Within r2SCAN+rVV10, a single Ru adatom on two layers of pseudomorphic Pt on Ru(0001) (remark: the added element's arrangement is assumed) is found to have a nearest-neighbor Pt distance at the saddle point of the minimum-barrier hop of 2.45 Å, a vertical distance above the clean surface's outermost atom at the saddle of the minimum-barrier hop of 1.91 Å, a Bader charge at the transition state of the lowest-barrier hop of 0.58 e and a magnitude of the adatom's Hirshfeld spin moment at the transition state of the lowest-barrier hop of 2.97 Bohr magnetons.